DFT results

pristine Ge(100) in the p(2×2) buckled-dimer reconstruction after an uptake of 4.7 F atoms nm⁻², recoil ejection of F from the surface, outermost F atom with 1 F-Ge bond to the surface, 5.18 eV recoil along the outward surface normal, 1.28 nm² cell, 0 K, single trajectory / r2SCAN molecular dynamics / net upward shift of the fluorine atom 7.81 fs into the trajectory: 0.53 Å / net upward shift of the fluorine atom 17.49 fs into the trajectory: 1.06 Å / net upward shift of the fluorine atom 30.19 fs into the trajectory: 1.58 Å / net upward shift of the fluorine atom 43.3 fs into the trajectory: 2.00 Å / net upward shift of the fluorine atom 61.89 fs into the trajectory: 2.51 Å